* KSmS2 (R-3m): PBEsol density of states within about 0.2 eV of the Fermi level 2.170 states/eV per atom, mean Fermi velocity 0.509 10⁵ m/s, spin polarisation near the Fermi level 100 %, shear modulus (Hill average) 22.67 GPa, Young's modulus (Hill average) 57.29 GPa, elastic constant C11 75.76 GPa